Calculated properties

| formula | symmetry | system | method | electronic DOS in a window of about ±0.4 eV centered on the Fermi energy [states/eV per atom] |
|---|---|---|---|---|
| ZrPdSi₂ | No. 31 | - | PBEsol | 0.320 |
| CuNiInSb | No. 4 | superlattice period 2 + 2 | PBE | 0.405 |
| ordered PdGe₀.₅Si₀.₅ | No. 31 | - | PBE | 0.283 |
| 4H-Ag | P63/mmc | - | MS2 | 0.275 |